First-principles data

tetragonal Ca₂Mg₂Hf₃ZrO₁₂ (space group P4₁)
functional: DFT-r2SCAN
strain at the best match to Ge(001) that keeps its symmetry: 2.2 %
strain at the best simple match to Ge(001) that keeps its symmetry: 2.2 %
strain at the best simple match to Ge(001): 2.2 %